formula	system	functional	remark	result
AlS monolayer with the GaSe structure on polar monolayer Ga₂S₃ with the α-In₂Se₃ structure	(1×1)/(1×1) supercell, polar-layer lattice strained to fit, out-of-plane dipole of the polar layer away from the GaSe-type AlS on its sixfold side	HSE06 on r2SCAN+rVV10 geometries	not checked against measurements	valence band offset (GaSe-type AlS's edge minus the polar layer's) 0.728 eV; valence band edge of GaSe-type AlS relative to the vacuum below the polar layer -5.027 eV; conduction band offset (GaSe-type AlS's edge minus the polar layer's) 0.823 eV; conduction band edge of GaSe-type AlS relative to the vacuum below the polar layer -2.216 eV
single-layer PtSe₂ stacked on polar single-layer Al₂Se₃ with the α-In₂Se₃ structure	(1×1) on (1×1), polar sheet strained to be commensurate, its out-of-plane polarisation away from the PtSe₂ stacked on its six-fold coordinated side	rev-vdW-DF2 with spin-orbit coupling	not checked against measurements	valence band discontinuity (Ev of PtSe₂ minus Ev of the polar layer) 0.961 eV; valence band maximum of PtSe₂ relative to the vacuum level below the polar layer -3.747 eV; conduction band discontinuity, Ec(PtSe₂) − Ec(polar layer) 0.584 eV; conduction band edge Ec of PtSe₂ with respect to the vacuum level beneath the polar layer -2.586 eV
single-layer SnSe₂ stacked on polar single-layer In₂Te₃ with the α-In₂Se₃ structure	SnSe₂ (2×2) rotated 30° on the four-coordinate face of the polar monolayer (√3×√3), the latter strained to match and polarized toward the interface	rev-vdW-DF2	not checked against measurements; rough, as the gap is nearly or fully closed	valence band discontinuity (Ev of SnSe₂ minus Ev of the polar layer) -0.721 eV; valence band maximum of SnSe₂ relative to the vacuum level below the polar layer -6.485 eV; conduction band edge Ec of SnSe₂ with respect to the vacuum level beneath the polar layer -5.852 eV
single-layer SnS₂ stacked on polar single-layer Al₂Se₃ with the α-In₂Se₃ structure	(1×1) on (1×1), polar sheet strained to be commensurate, its out-of-plane polarisation away from the SnS₂ stacked on its six-fold coordinated side	rev-vdW-DF2	not checked against measurements	valence band discontinuity (Ev of SnS₂ minus Ev of the polar layer) -0.427 eV; valence band maximum of SnS₂ relative to the vacuum level below the polar layer -5.054 eV; conduction band discontinuity, Ec(SnS₂) − Ec(polar layer) -0.459 eV; conduction band edge Ec of SnS₂ with respect to the vacuum level beneath the polar layer -3.550 eV